1. wurtzite AlN in P63mc, Ge-N pair (Ge_Al–N_i), defect charge +1, Cs point symmetry: RPBE at r2SCAN's lattice N-N bond distance at the defect site 1.361 angstrom